Calculations on the band of the Hf-Cl stretch of Cl bonded to Hf (one mode per cell) at the reacting site after the step B-O-H* + HfCl4 → B-O-HfCl3* + HCl (earlier: BCl3 binds at O-H and loses Cl as HCl, then H2O replaces the grafted group's Cl with OH, releasing HCl (twice)) on α-cristobalite SiO₂(101) slab bearing 4.9 single silanols (≡Si-OH) per square nanometer of surface (computational cell 1.6 nm² in area) with rev-vdW-DF2 (remark: the product may have lower forms) yield a mean length of the stretching bonds of 2.408 Å.

Calculations on a surface Hf atom (bonded to 6 O, and to Cl of the adsorbate; 1.5 Å below the adsorbate-free surface's top heavy atom) beside intact adsorbed SiCl2 on monoclinic HfO₂(1̄11) hydroxylated to 2.3 bridged and 2.3 terminal OH groups/nm² (0.76 nm⁻² coverage) with HSE06 ΔSCF on r2SCAN+rVV10 geometries (remark: its lab check passed, but had no case like this; its calibration, in a metal, may not carry over; at best metastable, as a reacted form is lower; less sure, as electrons probably drifted into a level that the hole pulls down; less sure for a transition metal in a compound) yield a core-level Hf 4f7/2 binding energy (from the vacuum level of the adsorbate-free surface, calibrated to one measured line) of 21.57 eV.